Simulation summary

Task: estimate the DFT (PBEsol) result for FeCo₂NiAl₈ in P4/mmm (under 4 GPa).
Answer: electronic DOS in a window of about ±0.4 eV centered on the Fermi energy 0.581 states/eV per atom

Q: What does DFT (PBE) give for rhombohedral Bi in R-3m?
A: The electronic DOS in a window of about ±0.4 eV centered on the Fermi energy is 0.188 states/eV per atom and the ΔE (vs. C2/m phase) is -49.60 meV per atom.

Task: estimate the DFT (PBEsol) result for Hf₃Zr₂TiN₆ in C2/m (uniaxial [001] strain of +2.4%).
Answer: electronic DOS in a window of about ±0.4 eV centered on the Fermi energy 0.331 states/eV per atom, strain energy E_s 6.526 meV per atom and axial stress under uniaxial loading (tensile positive) 8.319 GPa

Task: estimate the DFT (r2SCAN) result for KCo₂In₉ in P6/mmm.
Answer: electronic DOS in a window of about ±0.4 eV centered on the Fermi energy 0.307 states/eV per atom

Task: estimate the DFT (PBEsol) result for InRuSn₄ in I4/mcm.
Answer: electronic DOS in a window of about ±0.4 eV centered on the Fermi energy 0.522 states/eV per atom, G_Hill 23.50 GPa, VRH-averaged elastic modulus E 63.93 GPa, C11 124.7 GPa, C12 44.74 GPa and C13 54.08 GPa

Q: What does DFT (PBE) give for NbHf₃O₈ in P2/m (remark: doubtful)?
A: The electronic DOS in a window of about ±0.4 eV centered on the Fermi energy is 0.266 states/eV per atom.

Q: What does DFT (PBE) give for CrPtO₂ in C2/m (biaxially strained by +2% in the (010) plane) (remark: doubtful: the average over energy may be far from the value at the Fermi level itself, and can even change the other way)?
A: The electronic DOS in a window of about ±0.4 eV centered on the Fermi energy is 0.206 states/eV per atom.

Task: estimate the DFT (PBEsol) result for Sb₃Te₄ in P6₃/m (remark: doubtful).
Answer: electronic DOS in a window of about ±0.4 eV centered on the Fermi energy 0.462 states/eV per atom

Task: estimate the DFT (PBE) result for ordered Sn₀.₃₇₅Si₀.₆₂₅ in Pm.
Answer: electronic DOS in a window of about ±0.4 eV centered on the Fermi energy 0.171 states/eV per atom

Q: What does DFT (PBE) give for Ta8C3N5 in Pmmm (Pmmm order with 58% unlike pairs)?
A: The electronic DOS in a window of about ±0.4 eV centered on the Fermi energy is 0.344 states/eV per atom.

Q: What does SCAN give for Au₂CuInSn₄ in Pmn2₁ (under 0.5 GPa)?
A: The electronic DOS in a window of about ±0.4 eV centered on the Fermi energy is 0.377 states/eV per atom.

Task: estimate the DFT (PBEsol) result for Zr₆CN₅ in P2/m (uniaxial [100] strain of +3.6%).
Answer: electronic DOS in a window of about ±0.4 eV centered on the Fermi energy 0.300 states/eV per atom, strain energy E_s 17.60 meV per atom and axial stress under uniaxial loading (tensile positive) 13.22 GPa

Q: What does DFT (LDA) give for Ru₂PdNiSi₈ in P2/m?
A: The electronic DOS in a window of about ±0.4 eV centered on the Fermi energy is 0.358 states/eV per atom.

Task: estimate the DFT (r2SCAN) result for RuCo2NiSi8 in Pmmm (-0.75% biaxial strain in the (001) plane).
Answer: electronic DOS in a window of about ±0.4 eV centered on the Fermi energy 0.319 states/eV per atom and average of the two in-plane principal stresses (tension taken as positive) -2.233 GPa

Q: What does MS2 give for Ti2NbCo8Cu in Pmm2?
A: The electronic DOS in a window of about ±0.4 eV centered on the Fermi energy is 1.244 states/eV per atom.

Task: estimate the DFT (PBE) result for CoAuAs₂S₂ in P2₁ (biaxially strained by +1.5% in the (010) plane).
Answer: electronic DOS in a window of about ±0.4 eV centered on the Fermi energy 0.536 states/eV per atom, strain energy E_s 4.324 meV per atom and average of the two in-plane principal stresses (tension taken as positive) 2.639 GPa

Task: estimate the DFT (LDA) result for LiAuSb in P42/mmc.
Answer: electronic DOS in a window of about ±0.4 eV centered on the Fermi energy 0.392 states/eV per atom and ΔE vs. F4̄3m order 79.52 meV per atom

Task: estimate the AM05 result for CoNi₄Si₁₀ in Immm.
Answer: electronic DOS in a window of about ±0.4 eV centered on the Fermi energy 0.217 states/eV per atom

Task: estimate the DFT (r2SCAN) result for Ti₃ZrNb₂N₆ in P3m1 (in the unit cell of Hf₃ZrNb₂N₆).
Answer: electronic DOS in a window of about ±0.4 eV centered on the Fermi energy 0.457 states/eV per atom

Q: What does DFT (PBEsol) give for ordered MoSi₀.₅Ge₁.₅ in Pm?
A: The electronic DOS in a window of about ±0.4 eV centered on the Fermi energy is 0.134 states/eV per atom.

Task: estimate the PBE+D3(BJ) result for AuCu₃Sn₄ in C2 (+1% biaxial strain in (001), no Poisson relaxation).
Answer: electronic DOS in a window of about ±0.4 eV centered on the Fermi energy 0.340 states/eV per atom

Task: estimate the optB88-vdW result for Nb₂Mo₂SSe₇ in P3m1 (biaxially strained by +1% in the (0001) plane) (remark: doubtful).
Answer: electronic DOS in a window of about ±0.4 eV centered on the Fermi energy 0.383 states/eV per atom

Q: What does GFN1-xTB (tight binding) give for NbWMo₂S₈ in Pmm2 (uniaxial [100] strain of -2%)?
A: The electronic DOS in a window of about ±0.4 eV centered on the Fermi energy is 0.287 states/eV per atom, the strain energy E_s is 2.966 meV per atom and the axial stress under uniaxial loading (tensile positive) is -3.001 GPa.

Q: What does DFT (PBE) give for W₂Nb₂GeSi₇ in Pm?
A: The electronic DOS in a window of about ±0.4 eV centered on the Fermi energy is 0.270 states/eV per atom.

Task: estimate the DFT (PBEsol) result for HfVO₄ in P4̄2₁m (biaxially strained by +1% in the (001) plane).
Answer: electronic DOS in a window of about ±0.4 eV centered on the Fermi energy 0.363 states/eV per atom, spin polarization near E_F 95.69 %, largest local magnetic moment (spin contribution) 0.983 μ_B, strain energy E_s 2.515 meV per atom and average of the two in-plane principal stresses (tension taken as positive) 3.774 GPa

Q: What does DFT (PBEsol) give for Ta₃Nb₃C₂N₄ in Cm (+2% biaxial strain in (001), no Poisson relaxation)?
A: The electronic DOS in a window of about ±0.4 eV centered on the Fermi energy is 0.348 states/eV per atom, the strain energy E_s is 20.12 meV per atom and the average of the two in-plane principal stresses (tension taken as positive) is 14.49 GPa.

Q: What does DFT (r2SCAN) give for CoNi₂Al₃ in P4/mmm (+2% biaxial strain in (001), no Poisson relaxation)?
A: The electronic DOS in a window of about ±0.4 eV centered on the Fermi energy is 0.417 states/eV per atom, the spin polarization near E_F is 5.63 % and the largest local magnetic moment (spin contribution) is 0.774 μ_B.

Task: estimate the revPBE result for BaCuF₄ in Cmc2₁ (uniaxial [001] strain of -3%).
Answer: electronic DOS in a window of about ±0.4 eV centered on the Fermi energy 0.322 states/eV per atom

Task: estimate the DFT (PBE) result for FeCoO2 in P-3m1.
Answer: electronic DOS in a window of about ±0.4 eV centered on the Fermi energy 0.988 states/eV per atom, spin polarization near E_F -75.75 % and largest local magnetic moment (spin contribution) 3.453 μ_B

Q: What does WC give for ordered Ga₀.₁₂₅Al₀.₈₇₅As in C2/m (uniaxial [100] strain of -2.25%)?
A: The electronic DOS in a window of about ±0.4 eV centered on the Fermi energy is 0.205 states/eV per atom.

Q: What does rev-vdW-DF2 give for Mo₆CaS₈ in R3̄ (uniaxial [0001] strain of -1.6%) (remark: doubtful)?
A: The electronic DOS in a window of about ±0.4 eV centered on the Fermi energy is 0.456 states/eV per atom.

Task: estimate the DFT (PBEsol) result for Mo3NbS8 in P-6m2 (remark: doubtful).
Answer: electronic DOS in a window of about ±0.4 eV centered on the Fermi energy 0.187 states/eV per atom